Simulation summary

Compound & Symmetry & Case & measured & Theory & Result \\
\hline
ZrTiSe$_{4}$ & #10 & - & - & optB86b-vdW & density 5.41 g/cm³; energy above competing phases 19 meV/atom; states at Fermi level 0.19 per eV per atom \\
YFe$_{2}$B$_{2}$ & #139 & spin polarisation off & - & r²SCAN & density 6.05 g/cm³; cohesive energy 5.43 eV/atom; states at Fermi level 1.225 per eV per atom \\
ScTaF8 & Pm-3m & - & - & r2SCAN+rVV10 & density 5.69 g/cm³; energy above competing phases 165 meV/atom; cohesive energy 5.60 eV/atom \\
Cs$_{8}$Sb$_{2}$O$_{9}$ & #12 & - & - & r²SCAN & density 4.66 g/cm³; energy above competing phases 22 meV/atom; cohesive energy 3.50 eV/atom \\
Ag$_{3}$NbS$_{4}$ & #215 & - & - & r²SCAN & density 4.81 g/cm³; energy above competing phases 32 meV/atom; cohesive energy 3.89 eV/atom \\
Ti$_{3}$OsGa$_{5}$H & #174 & spin polarisation off & - & r²SCAN & density 7.87 g/cm³; cohesive energy 4.21 eV/atom; states at Fermi level 0.635 per eV per atom \\
CuI & #55 & - & CuI (F-43m): cohesive energy 2.65 eV per atom; CuI (marshite, F-43m): density 5.62 g/cm³ (298 K) & r2SCAN+rVV10 & density 6.04 g/cm³; energy above competing phases 23 meV/atom; cohesive energy 2.96 eV/atom \\
Li$_{2}$NiSi$_{3}$ & #194 & - & - & r²SCAN & density 3.28 g/cm³; energy above competing phases -11 meV/atom; cohesive energy 3.98 eV/atom; states at Fermi level 0.13 per eV per atom \\